According to DFT (PBEsol), TiZr8 in P6/mmm has an energy of formation of 0.02 eV per atom. According to DFT (PBEsol), the (311) surface of fcc Ir in Fm-3m (3.5 Å film) has a surface energy of 3.25 J/m².